a free-standing (011) film of 8 cation layers cut from polar orthorhombic (Pca21) Hf0.5Zr0.5O2, polar axis c, Hf and Zr in alternate planes, at +1.5% biaxial strain, bare | one-shot HSE06 on r²SCAN+rVV10 orbitals and geometries (remark: this method missed its lab check; it may have no barrier to the lower form; only metastable; the k-mesh can miss a band edge) | ionisation potential from the bulk valence band maximum at the positively polarised face: 6.37 eV | ionisation energy from the bulk band edge (polarisation's negative face): 8.01 eV
7-cation-layer free-standing (0001) slab of hexagonal wurtzite ZnO (P63mc), 2×2 cell, with 2 × (OH⁻ added on the positive face and H⁺ added on the negative face), doped with 2 N for O and 1 O vacancy per 36 Å² cell, dopants in the outermost cation layer at the polarization's positive face | r²SCAN+rVV10 (remark: not checked against measurements; sensitive to the arrangement of H; the k-mesh can miss a band edge) | ionization potential (IP) on the positive-polarization side: 4.21 eV | ionization energy of the negative polar surface: 4.02 eV | electron affinity (EA) on the face with positive polarisation charge: 3.59 eV | electron affinity (negative polarization face): 3.39 eV | calculated E_gap (counting any surface states): 0.63 eV
a free-standing (100) film of 6 cation layers cut from polar orthorhombic (Pca21) ZrO2, polar axis c, 1×2 cell, bare, doped with 1 Ce for Zr per 51 Å² cell, dopants in the outermost cation layer | one-shot HSE06 on r²SCAN+rVV10 orbitals and geometries (remark: not checked against measurements; the k-mesh can miss a band edge) | IP (surface near the dopants): 8.16 eV | ionisation energy of the far face: 8.35 eV | surface electron affinity on the side of the slab closer to the dopants: 3.36 eV | far-side electron affinity: 3.56 eV | calculated E_gap (counting any surface states): 4.79 eV
unsupported 6-cation-layer (100) slab cleaved from ferroelectric o-ZrO2 (Pca21), c-polar, 1×2 surface cell (51 Å²), clean faces, 1 Zn_Zr + 1 V_O, in the middle of the film | r²SCAN+rVV10 (remark: not checked against measurements; the doped film is only metastable; the k-mesh can miss a band edge) | ionization energy of the surface with the higher vacuum level: 7.58 eV | ionization energy of the surface with the lower vacuum level: 7.41 eV | electron affinity χ on the side with the higher vacuum level: 3.73 eV | electron affinity E_ea of the termination with the lower vacuum energy: 3.55 eV | calculated E_gap (counting any surface states): 3.85 eV
a free-standing (211) film of 5 cation layers cut from antipolar orthorhombic (Pbca) HfO2, indexed on a 10.0 × 5.2 × 5.0 Å cell, with 4 × (O replaced by NH) on each face per 89 Å² cell | one-shot HSE06 on r²SCAN+rVV10 orbitals and geometries (remark: this method missed its lab check; sensitive to the arrangement of H; the k-mesh can miss a band edge) | ionization energy from the bulk VBM averaged over both surfaces: 7.40 eV
m-Hf0.5Zr0.5O2 (-111) slab in vacuum (P21/c, 6 cation layers), Hf and Zr in alternate planes, with 2 H2O taken up on each face, doped with 2 Y for Hf and 1 O vacancy per 44 Å² cell, dopants in the middle layers | one-shot HSE06 on r²SCAN+rVV10 orbitals and geometries (remark: not checked against measurements; sensitive to the arrangement of H; the k-mesh can miss a band edge) | ionization energy of the face with the higher pre-doping vacuum level: 7.17 eV | ionization potential, face with the lower vacuum level before doping: 7.36 eV | E_A at the face with the higher vacuum level prior to doping: 1.93 eV | E_A at the face with the lower vacuum level prior to doping: 2.12 eV | calculated E_gap (counting any surface states): 5.23 eV
unsupported 6-cation-layer (001) slab cleaved from ferroelectric o-ZrO2 (Pca21), polar axis c, 1×2 cell, 2 OH⁻ on the positive face and 2 H⁺ on the negative face, co-doped with 1 Al for Zr and 1 F for O per 53 Å² cell, dopants in the outermost cation layer at the positive face | r²SCAN+rVV10 (remark: not checked against measurements; sensitive to the arrangement of H; the k-mesh can miss a band edge) | ionization potential (IP) on the positive-polarization side: 6.74 eV | ionization energy of the negative polar surface: 5.92 eV | electron affinity (EA) on the face with positive polarisation charge: 2.52 eV | electron affinity (negative polarization face): 1.69 eV | calculated E_gap (counting any surface states): 4.23 eV
free-standing slab model of the anatase (I41/amd) TiO2 (110) surface containing 12 cation layers, 25 Å² surface cell, 3 H2O added to each of the top and bottom faces | HSE06 on r²SCAN+rVV10 geometries (remark: not checked against measurements; some molecules are loosely bound and turn easily; sensitive to the arrangement of H; the k-mesh can miss a band edge) | ionization energy of the surface with the higher vacuum level: 6.96 eV | ionization energy of the surface with the lower vacuum level: 6.89 eV | electron affinity χ on the side with the higher vacuum level: 3.07 eV | electron affinity E_ea of the termination with the lower vacuum energy: 3.00 eV | calculated E_gap (counting any surface states): 3.89 eV
free-standing (210) slab of antipolar orthorhombic (Pbca) ZrO2 with 8 cation layers, Miller indices referred to a 10.1 × 5.3 × 5.1 Å cell, 3 H2O adsorbed per 74 Å² surface cell on each side | one-shot HSE06 on r²SCAN+rVV10 orbitals and geometries (remark: not checked against measurements; sensitive to the arrangement of H; the k-mesh can miss a band edge) | ionisation potential averaged over the two faces: 7.06 eV | EA (average of both surfaces): 1.73 eV | calculated E_gap (counting any surface states): 5.33 eV
isolated slab with 6 metal-atom layers built from bulk P42/nmc Hf0.5Zr0.5O2 in the (101) orientation, indexed on a 3.6 × 3.6 × 5.2 Å cell, Hf and Zr in alternate planes, with 2 H2O taken up on each face, doped with 2 Gd for Hf and 1 O vacancy per 45 Å² cell, dopants in the outermost cation layer at the face with the higher vacuum level before doping | one-shot HSE06 on r²SCAN+rVV10 orbitals and geometries (remark: not checked against measurements; sensitive to the arrangement of H; the k-mesh can miss a band edge; 4f levels left out) | ionization energy of the face with the higher pre-doping vacuum level: 6.35 eV | ionization potential, face with the lower vacuum level before doping: 7.71 eV | E_A at the face with the higher vacuum level prior to doping: 0.84 eV | E_A at the face with the lower vacuum level prior to doping: 2.20 eV | calculated E_gap (counting any surface states): 5.51 eV
a free-standing (001) film of 6 cation layers cut from antipolar orthorhombic (Pbca) Hf0.5Zr0.5O2, indexed on a 10.0 × 5.2 × 5.1 Å cell, Hf and Zr in alternate planes, bare, doped with 2 La for Hf and 1 O vacancy per 53 Å² cell, dopants in the outermost cation layer | r²SCAN+rVV10 (remark: not checked against measurements; the k-mesh can miss a band edge) | IP (surface near the dopants): 5.67 eV | ionisation energy of the far face: 7.07 eV | surface electron affinity on the side of the slab closer to the dopants: 2.11 eV | far-side electron affinity: 3.51 eV | calculated E_gap (counting any surface states): 3.56 eV
free-standing slab model of the anatase (I41/amd) TiO2 (101) surface containing 6 cation layers, 2×1 cell, bare, 1 Sr and 1 V_O per 39 Å² cell with Sr substituted for Ti, dopants in the middle layers | one-shot HSE06 on r²SCAN+rVV10 orbitals and geometries (remark: not checked against measurements; the k-mesh can miss a band edge) | ionization energy of the surface with the higher vacuum level: 8.44 eV | ionization energy of the surface with the lower vacuum level: 8.02 eV
unsupported 6-cation-layer (100) slab cleaved from ferroelectric o-Hf0.5Zr0.5O2 (Pca21), polarization along c, layer-ordered Hf/Zr, 1×2 surface cell, clean faces, 2 Dy on Hf sites and 1 O vacancy per 51 Å², dopants in the second cation layer on the side whose vacuum level was lower in the undoped film | r²SCAN+rVV10 (remark: not checked against measurements; the doped film is only metastable; the k-mesh can miss a band edge; 4f levels left out) | ionization energy of the face with the higher pre-doping vacuum level: 7.58 eV | ionization potential, face with the lower vacuum level before doping: 7.02 eV | E_A at the face with the higher vacuum level prior to doping: 3.92 eV | E_A at the face with the lower vacuum level prior to doping: 3.35 eV | calculated E_gap (counting any surface states): 3.67 eV
free-standing slab model of the anatase (I41/amd) TiO2 (101) surface containing 6 cation layers, 2×1 cell, bare, 2 Nd and 1 V_O per 39 Å² cell with Nd substituted for Ti, dopants in the middle layers | one-shot HSE06 on r²SCAN+rVV10 orbitals and geometries (remark: not checked against measurements; the k-mesh can miss a band edge; 4f levels left out) | ionization energy of the surface with the higher vacuum level: 8.41 eV | ionization energy of the surface with the lower vacuum level: 7.94 eV
a free-standing (110) film of 6 cation layers cut from rutile (P42/mnm) TiO2, 2×1 cell, bare, doped with 2 Y for Ti and 1 O vacancy per 38 Å² cell, dopants in the outermost cation layer | r²SCAN+rVV10 (remark: not checked against measurements; includes a lasting rearrangement of the host; the k-mesh can miss a band edge) | IP (surface near the dopants): 7.00 eV | ionisation energy of the far face: 7.58 eV | surface electron affinity on the side of the slab closer to the dopants: 4.73 eV | far-side electron affinity: 5.32 eV | calculated E_gap (counting any surface states): 2.27 eV
a free-standing (0001) film of 7 cation layers cut from wurtzite (P63mc) GaN, 2×2 cell, with 3 × (OH⁻ added on the positive face and H⁺ added on the negative face), doped with 1 In for Ga per 35 Å² cell, dopants in the outermost cation layer at the polarization's positive face | one-shot HSE06 on r²SCAN+rVV10 orbitals and geometries (remark: not checked against measurements; sensitive to the arrangement of H; the k-mesh can miss a band edge) | ionization potential (IP) on the positive-polarization side: 5.56 eV | ionization energy of the negative polar surface: 4.48 eV | electron affinity (EA) on the face with positive polarisation charge: 2.71 eV | electron affinity (negative polarization face): 1.64 eV | calculated E_gap (counting any surface states): 2.84 eV
m-ZrO2 (001) slab in vacuum (P21/c, 6 cation layers), unpassivated slab, 2×1 in-plane supercell, 2 Ga in place of Zr and 1 missing O per 54 Å², dopants in the second cation plane | one-shot HSE06 on r²SCAN+rVV10 orbitals and geometries (remark: not checked against measurements; the doped film is only metastable; the k-mesh can miss a band edge) | IP (surface near the dopants): 8.89 eV | ionisation energy of the far face: 8.56 eV | surface electron affinity on the side of the slab closer to the dopants: 3.61 eV | far-side electron affinity: 3.27 eV | calculated E_gap (counting any surface states): 5.29 eV
isolated slab with 6 metal-atom layers built from bulk P42/nmc Hf0.5Zr0.5O2 in the (101) orientation, hkl in the 3.6 × 3.6 × 5.2 Å setting, alternating-plane Hf/Zr ordering, unpassivated, 1 Mg-substituted Hf sites and 1 O vacancy per 45 Å² cell, dopants in the second cation layer | r²SCAN+rVV10 (remark: not checked against measurements; the doped film is only metastable; the k-mesh can miss a band edge) | IP (surface near the dopants): 6.13 eV | ionisation energy of the far face: 7.15 eV | surface electron affinity on the side of the slab closer to the dopants: 1.78 eV | far-side electron affinity: 2.79 eV | calculated E_gap (counting any surface states): 4.35 eV
a free-standing (0001) film of 2 cation layers cut from wurtzite (P63mc) AlN, 2×2 cell, with 3 × (OH⁻ added on the positive face and H⁺ added on the negative face) per 33 Å² cell | r²SCAN+rVV10 (remark: not checked against measurements; it may have no barrier to the lower form; sensitive to the arrangement of H; only metastable; the k-mesh can miss a band edge) | ionization potential (IP) on the positive-polarization side: 6.38 eV | ionization energy of the negative polar surface: 4.25 eV | electron affinity (EA) on the face with positive polarisation charge: 3.02 eV | electron affinity (negative polarization face): 0.90 eV | calculated E_gap (counting any surface states): 3.35 eV
free-standing α-Al2O3 in the corundum structure (R-3c, (0001) slab, thickness = 7 cation layers), indices on the 4.8×4.8×13.0 Å cell, (2×2) cell, no passivation, 2 Mg_Al and 1 V_O per 78 Å² supercell, dopants at mid-slab | r²SCAN+rVV10 (remark: not checked against measurements; the k-mesh can miss a band edge) | ionisation potential averaged over the two faces: 6.67 eV | EA (average of both surfaces): 2.48 eV | calculated E_gap (counting any surface states): 4.19 eV
unsupported orthorhombic GeO2(110) film (α-PbO2 type, Pbcn, 8 cation layers), indices based on a 4.3 × 5.3 × 4.8 Å unit cell, bare surfaces | r²SCAN+rVV10 (remark: the same calculation in HSE06 missed its lab check; the k-mesh can miss a band edge) | ionization energy from the bulk VBM averaged over both surfaces: 8.31 eV
6-cation-layer free-standing (10-10) slab of hexagonal wurtzite GaN (P63mc), 2x1 slab supercell without adsorbates | one-shot HSE06 on r²SCAN+rVV10 orbitals and geometries (remark: this method missed its lab check; the k-mesh can miss a band edge) | ionization energy from the bulk VBM averaged over both surfaces: 6.60 eV
unsupported 6-cation-layer (111) slab cleaved from ferroelectric o-Hf0.5Zr0.5O2 (Pca21), polar axis c, Hf and Zr in alternate planes, with 1 × (OH⁻ added on the positive face and H⁺ added on the negative face), doped with 1 Ge for Hf per 45 Å² cell, dopants in the outermost cation layer at the polarization's positive face | one-shot HSE06 on r²SCAN+rVV10 orbitals and geometries (remark: not checked against measurements; sensitive to the arrangement of H; the k-mesh can miss a band edge) | ionization potential (IP) on the positive-polarization side: 8.57 eV | ionization energy of the negative polar surface: 6.80 eV | electron affinity (EA) on the face with positive polarisation charge: 3.22 eV | electron affinity (negative polarization face): 1.45 eV | calculated E_gap (counting any surface states): 5.35 eV
freestanding 6-cation-layer (001) slab cleaved from bulk C2/m β-Ga2O3, 2 Cl for each of 1 O removed from each face per 37 Å² cell, 2×1, Miller indices referred to a 12.2 × 3.0 × 5.8 Å cell | one-shot HSE06 on r²SCAN+rVV10 orbitals and geometries (remark: not checked against measurements; the k-mesh can miss a band edge) | ionisation potential averaged over the two faces: 9.11 eV | EA (average of both surfaces): 5.03 eV | calculated E_gap (counting any surface states): 4.07 eV